Calculated properties

CHCCHCO/Co(0001) / rev-vdW-DF2 / minimum bond length from adsorbed-species carbon to surface cobalt: 1.93 angstrom / minimum bond length from adsorbed-species oxygen to surface cobalt: 1.99 angstrom / C–H bond length in the adsorbate: 1.10 angstrom / longest carbon-carbon bond length in the adsorbate: 1.44 angstrom / C–O bond length in the adsorbate: 1.29 angstrom